DFT results

When the reaction HfCl3* → HfCl2* + Cl* (further dissociation; following HfCl4 → HfCl3* + Cl*; the grafted Hf is bonded to two Si of the surface) on bare Si(100), with buckled dimers (p(2×2)) (1.18 nm² cell) is calculated with rev-vdW-DF2//r²SCAN+rVV10 (remark: not checked against measurements), the reaction energy (ΔE_rxn) is -0.14 eV and the reaction energy for forming the product at the most favourable site found is -0.29 eV.
When the elementary step CNH* → CN* + H* on the N-terminated (10-11) surface of ε-phase TaN is calculated with r²SCAN+rVV10//rev-vdW-DF2 (remark: not checked against measurements), the reaction energy for separately adsorbed reactants and products is -0.72 eV.
We ran r²SCAN+rVV10//rev-vdW-DF2 on CHC(CH)N_ads → CHCCH_ads + N_ads on silicon-terminated CoSi2(111) (remark: not checked against measurements; the surface itself rearranges) and found that its reaction energy for separately adsorbed reactants and products is 0.98 eV.
When AlH2(N(CH3)2)* → AlH2* + N(CH3)2* on the Al-terminated Al3Ta(110) surface is calculated with RPBE//rev-vdW-DF2 (remark: this method puts whole depositions too far uphill), the reaction energy for separately adsorbed reactants and products is 0.48 eV.
We ran rev-vdW-DF2 on the elementary step MoO(H2O)(NH2)* → MoO(NH2)* + H2O* on the Mo/N termination of β-Mo2N(001) (remark: this method puts whole depositions too far uphill) and found that its reaction energy for separately adsorbed reactants and products is -0.08 eV.
We ran RPBE//rev-vdW-DF2 on Al(Me-amd)(CH3)(a) → Al(CH3)(a) + Me-amd(a) over CoAl(110) with Al/Co termination (Me-amd: N,N'-dimethylacetamidinate) (remark: this method puts whole depositions too far uphill) and found that its reaction energy for separately adsorbed reactants and products is -0.23 eV.
When the reaction Ti(CH3)Cl3* → TiCl3* + CH3* on Si-terminated C54-TiSi2(111) is calculated with r²SCAN+rVV10//rev-vdW-DF2 (remark: this method puts whole depositions too far uphill), the reaction energy for separately adsorbed reactants and products is -0.34 eV.
When the decomposition of surface-bound CH3CHCH to surface-bound CH3CCH and hydrogen adatom on Co(0001) is calculated with optB88-vdW//rev-vdW-DF2 (remark: not checked against measurements), the reaction energy for separately adsorbed reactants and products is -0.65 eV.
We ran optB88-vdW//rev-vdW-DF2 on the surface reaction SiH_ad → H_ad + Si_ad on Ru(0001) in the presence of 11.8 preadsorbed O per nm² (cell cross-section 1.02 nm^2) (remark: not checked against measurements) and found that its reaction energy for separately adsorbed reactants and products is 0.42 eV.
When the etch step (*N)2(*NH)Hf(NH2) + HF(g) + H2O(g) → (*N)2(*NH)HfF + H2O(g) + NH3(g) (HF replacing NH2, with H2O as the proton's relay; Hf in place of the reacting Si atom; the site also has a dative bond to *NH) on (0001)-oriented β-Si3N4 covered by NH2 and NH species at respective areal densities of 6.0 and 6.0 per nm² (supercell cross-section 1.50 nm²) is calculated with r²SCAN+rVV10 (remark: not checked against measurements), the energy of the separated products relative to the separated reactants is -1.38 eV, the reaction energy from separated reactants to adsorbed products is -2.34 eV and the ΔE for desorbing both volatile reaction products is 0.96 eV.
We ran optB88-vdW//rev-vdW-DF2 on Al(N(CH3)2)2Cl* → Al(N(CH3)2)2* + Cl* on the Al-terminated γ-TiAl(110) surface (remark: this method puts whole depositions too far uphill) and found that its reaction energy for separately adsorbed reactants and products is 0.37 eV.
We ran rev-vdW-DF2//r²SCAN+rVV10 on the reaction O-H* + HfCp(NMe2)3 → O-Hf(C5H5)(NMe2)2* + HNMe2 (HfCp(NMe2)3 = (cyclopentadienyl)tris(dimethylamido)hafnium) on amorphous WO3 with 4.1 OH/nm² (model of the native oxide on W) (simulation cell cross-section 1.46 nm²) (remark: not checked against measurements; one patch of a glass that a learned potential made) and found that its energy of the adsorbed products relative to the separated reactants is -2.15 eV, its energy of the separated products relative to the separated reactants is -1.37 eV and its reaction energy for desorption of the gaseous product is 0.78 eV.
When the reaction Ir(CH3C(O)CHC(CH2)O)(CO)2* → Ir(CO)2* + CH3C(O)CHC(CH2)O* on Al/Ir-terminated IrAl(110) is calculated with optB88-vdW//rev-vdW-DF2 (remark: this method puts whole depositions too far uphill), the reaction energy for separately adsorbed reactants and products is -0.42 eV.
We ran optB88-vdW//r²SCAN+rVV10 on the reaction [S]* + Hf(OtBu)4 → OtBu* + [S]Hf(OtBu)3* (Hf(OtBu)4 = tetrakis(tert-butoxo)hafnium) at a full inhibitor layer of butanethiol (bound by BuSH → C4H9* + S* + ½ H2; 2.7 per nm²), less one molecule per cell, on clean (110) facet of W (simulation cell cross-section 1.48 nm²) (remark: not checked against measurements) and found that its energy of the adsorbed products relative to the separated reactants is -0.71 eV.
When the elementary step MoO(OH)I2* + * → MoOI2* + OH* on Mo(321) is calculated with rev-vdW-DF2 (remark: this method puts whole depositions too far uphill; a bond is so stretched that an adsorbate may be little more than its pieces), the reaction energy for separately adsorbed reactants and products is -0.64 eV.
When the reaction HfCl4 → HfCl3* + Cl* at a full inhibitor layer of aniline (bound by aniline + OH* → C6H6N* + H2O; 3.8 per nm²) on disordered RuO2 layer on Ru(0001), with 3.8 OH per nm² (a model of ruthenium's native oxide) (1.57 nm² cell) is calculated with r²SCAN+rVV10 (remark: not checked against measurements; its electronic state is in doubt; one patch of a glass that a learned potential made; other bonds change too), the energy of the adsorbed products relative to the separated reactants is -0.80 eV.